Simulation summary

Q: What does HISS give for Ti4AgIn3 (Fmmm)?
A: The DOS near E_F (about ±0.4 eV) is 0.615 states/eV per atom.

Task: estimate the DFT (LDA) result for a neutral Cr antisite on the Hf site in Hf2WCr3 intermetallic (R-3m) (24-atom cell) (remark: doubtful: the run may have ended in a false, metastable or unconverged electronic or spin state).
Answer: DOS near E_F (about ±0.4 eV) 0.810 states/eV per atom, net spin magnetization integrated over the cell 0.023 μB and maximum site-projected spin moment 0.070 μB

Task: estimate the HISS result for Y4Co2Pd intermetallic (C2/m).
Answer: DOS near E_F (about ±0.4 eV) 0.411 states/eV per atom

Task: estimate the DFT-r2SCAN result for HfZrCrMn3 (R3m) (remark: doubtful).
Answer: DOS near E_F (about ±0.4 eV) 0.637 states/eV per atom, near-E_F spin polarization 5.10 % and maximum site-projected spin moment 2.133 μB

Task: estimate the r2SCAN+rVV10 result for Co8Ni3 (C2/m).
Answer: DOS near E_F (about ±0.4 eV) 0.835 states/eV per atom, near-E_F spin polarization -68.75 % and maximum site-projected spin moment 1.979 μB

Task: estimate the r2SCAN-L result for TaNbPt4 intermetallic (Cmmm).
Answer: DOS near E_F (about ±0.4 eV) 0.427 states/eV per atom

Q: What does DFT-HSE06 give for WOBr2I2 (C2/m)?
A: The DOS near E_F (about ±0.4 eV) is 0.084 states/eV per atom.

Q: What does DFT-r2SCAN give for a neutral Sc antisite on the Ir site in L12 ScIr3 (Pm-3m) (32-atom cell)?
A: The DOS near E_F (about ±0.4 eV) is 0.863 states/eV per atom.

Task: estimate the BLYP result for a neutral Zn-on-Cu antisite (4-fold site) in Cu5ZnO8 (F-43m) (28-atom cell).
Answer: DOS near E_F (about ±0.4 eV) 0.572 states/eV per atom, near-E_F spin polarization 25.48 %, net spin magnetization integrated over the cell 13.5 μB and maximum site-projected spin moment 0.783 μB

Q: What does DFT-r2SCAN give for substitutional Pb on the As site (site 1 of 2) in SrLaAs2O8 (I-4) (1 in 4)?
A: The DOS near E_F (about ±0.4 eV) is 0.827 states/eV per atom.

Q: What does DFT-PBEsol give for substitutional Zn on the Al site in La5GaAl2 intermetallic (I4/mcm) (1 in 8)?
A: The DOS near E_F (about ±0.4 eV) is 1.090 states/eV per atom.

Q: What does MVS give for TiMoN (titanium molybdenum nitride) (P4/nmm)?
A: The DOS near E_F (about ±0.4 eV) is 0.534 states/eV per atom.